First-principles data

Q: What does PET-MAD-S 1.6 (machine-learned potential) give for Sr2Zn2HgAl (P-6m2) (remark: doubtful: the cell and its end members may not have kept one structure)?
A: The excess enthalpy over a mechanical mixture of P-6m2 Sr2Zn3Al and P-6m2 Sr2Hg3Al is -2.319 meV atom⁻¹.

Task: estimate the DFT-r2SCAN result for Sr2ZnHg2Al (P-6m2) (remark: doubtful: the cell and its end members may not have kept one structure).
Answer: excess enthalpy over a mechanical mixture of P-6m2 Sr2Zn3Al and P-6m2 Sr2Hg3Al -25.39 meV atom⁻¹